Q: What does r2SCAN give for Pb2ZnSTe2 (I4/mmm) (at 4.5 GPa)?
A: The density of states within about 0.2 eV of the Fermi energy is 0.036 states/eV per atom.

Task: estimate the TASK result for Sc3BiSe2 (Immm) (on the lattice of Sc3BiTe2).
Answer: density of states within about 0.2 eV of the Fermi energy 0.696 states/eV per atom

Q: What does PBEsol give for Ge2Hf2Nb (No. 127)?
A: The density of states within about 0.2 eV of the Fermi energy is 0.438 states/eV per atom, the G_VRH is 103.8 GPa, the Hill Young's modulus E_H is 256.2 GPa, the c11 is 307.5 GPa, the c12 is 100.5 GPa and the c13 is 99.52 GPa.

Q: What does PBEsol give for RhCu4Al5 (C2/m)?
A: The density of states within about 0.2 eV of the Fermi energy is 0.275 states/eV per atom.

Task: estimate the LDA result for Hf2MoSe6 (No. 12).
Answer: density of states within about 0.2 eV of the Fermi energy 0.603 states/eV per atom, spin polarization ratio near the Fermi energy 23.56 % and maximum local spin moment 0.807 μB

Q: What does WC give for CoSc4 (No. 87)?
A: The density of states within about 0.2 eV of the Fermi energy is 1.249 states/eV per atom.

Q: What does PBEsol give for CdGa2O6Si (No. 187) (at the lattice parameters of ZnGa2SiO6)?
A: The density of states within about 0.2 eV of the Fermi energy is 0.073 states/eV per atom.

Task: estimate the HSE12s result for CaZn (No. 221).
Answer: density of states within about 0.2 eV of the Fermi energy 0.522 states/eV per atom and mean Fermi speed 9.015 10⁵ m/s

Q: What does HISS give for MoRu (No. 221)?
A: The density of states within about 0.2 eV of the Fermi energy is 0.685 states/eV per atom, the spin polarization ratio near the Fermi energy is 55.46 % and the maximum local spin moment is 0.889 μB.

Task: estimate the r2SCAN result for NiCu2Sn4 (R-3m) (-4.5% biaxial strain in the (0001) plane, other dimensions held).
Answer: density of states within about 0.2 eV of the Fermi energy 0.343 states/eV per atom, ΔE vs. the undeformed cell 61.09 meV atom⁻¹ and average in-plane normal stress (+ tensile, − compressive) -12.30 GPa

Q: What does PBEsol give for Co4Ni (No. 71) (biaxially strained by -1.6% in the (100) plane)?
A: The density of states within about 0.2 eV of the Fermi energy is 1.075 states/eV per atom, the spin polarization ratio near the Fermi energy is -71.89 %, the maximum local spin moment is 1.605 μB, the ΔE vs. the undeformed cell is 8.191 meV atom⁻¹ and the average in-plane normal stress (+ tensile, − compressive) is -7.975 GPa.

Q: What does PBEsol give for Ag3In2Sn2 (I4mm) (+2% biaxial strain in the (001) plane, other dimensions held)?
A: The density of states within about 0.2 eV of the Fermi energy is 0.333 states/eV per atom, the ΔE vs. the undeformed cell is 6.860 meV atom⁻¹ and the average in-plane normal stress (+ tensile, − compressive) is 2.473 GPa.